Simulation summary

compound	space group	functional	remark	magnetization M [μB/atom]
Hf2ZrS6	P-31m, #162	PBE	-	0.0
LaFe2Sb2	I4/mmm, #139	r2SCAN	-	0.0
CsCrS2	R-3m	PBE	-	0.0
Heusler ErPd2Sn	-	PBE	4f moments left out	0.0
W2Ni3Os3	P-6m2, #187	PBE	-	0.0
NiPtCl6	R-3, #148	r2SCAN+rVV10	-	0.0
L21 Mn2TiSi	-	r2SCAN	-	0.5
Rb5Nb4VO15	P1, #1	r2SCAN	-	0.0
BiBr2Cl	Imma, #74	PBE	-	0.0
laurionite (Pb(OH)Cl)	-	r2SCAN+rVV10	-	0.0
RbFeMo2O8	P-3, #147	r2SCAN	-	0.0
Na3PS4	I-43m, #217	HSE06	-	0.0
LiLuSn	F-43m, #216	r2SCAN	-	0.0
NiSi2P3	Imm2	PBE	-	0.0
KNaFeO(PO4)	Pbcm, #57	r2SCAN	-	0.0
Ti4WSi3	I4/mcm	r2SCAN	-	0.0
Rb2U2O7	P2_1/m, #11	r2SCAN+rVV10	-	0.0
BaZnCrO4	P6_3, #173	PBE	-	0.3
PtZnIn2	Cmcm, #63	r2SCAN	-	0.0
Tb4Co7Ge6	Im-3m, #229	PBE	4f moments left out	0.0
CsFeTiO4	F-43m, #216	r2SCAN+U	-	0.0
ScCo4P2	P4_2/mnm, #136	PBEsol	-	0.0
Co2(AsO4)Cl	P2_1/m, #11	PBE	-	0.0
NaCaP	F-43m, #216	r2SCAN+rVV10	-	0.0
CoF2	P3_221, #154	r2SCAN+U	-	0.0
Ni3SnSiP	Cmc2_1, #36	PBEsol	-	0.0
inverse perovskite Sr3GeO	Pnma, #62	PBE	-	0.0
ZrPdSb	Pnma, #62	PBE	-	0.0
double perovskite Sr2FeOsO6	-	r2SCAN	-	0.0
SrCa4La2Hg	P4/mmm, #123	r2SCAN	-	0.3
HfW2O8	P-3m1	HSE06	-	0.0
TlFeBr3	Imma, #74	r2SCAN+U+rVV10	-	0.0